DFT results

Within r²SCAN molecular dynamics, the recoil ejection of SiF3 from the surface of F-modified Si(100) (13.5 F atoms/nm² added to the clean p(2×2) buckled-dimer surface) (kick along the outward normal to the group SiF3 as a whole, which has 1 Si-Si bond to the surface and whose Si lies 1.24 Å below the highest atom, 1.18 nm² cell at 0 K, one trajectory after a recoil of 4.865 eV) is found to have a largest slab-atom displacement at the moment the ejected SiF₃ comes clear of 0.49 Å. Within r²SCAN molecular dynamics, the recoil ejection of GeH from the surface of dimerized Si₀.₅Ge₀.₅(100) (2×1) with one H adsorbed on every dimer atom (kick along the outward normal to the group GeH as a whole, which has 1 Ge-Ge and 2 Ge-Si bonds to the surface and whose Ge lies 1.46 Å below the highest atom, 1.22 nm² cell at 0 K, one trajectory after a recoil of 9.53 eV) is found to have a largest slab-atom displacement at the moment the ejected GeH comes clear of 0.96 Å.